Calculated properties

formula & symmetry & case & method & closest bismuth–oxygen distance, charge state +1 [angstrom] & Bi off-site displacement, q = +1 [angstrom] & closest bismuth–oxygen distance, charge state 0 [angstrom] & Bi off-site displacement, q = 0 [angstrom] & closest bismuth–oxygen distance, charge state -1 [angstrom] & Bi off-site displacement, q = -1 [angstrom] \\
\hline
zirconium silicate & I41/amd & bismuth incorporated on the silicon sublattice (Bi_Si) & hybrid DFT (HSE06) & 1.91 & 0.07 & 2.00 & 0.47 & 2.08 & 0.60 \\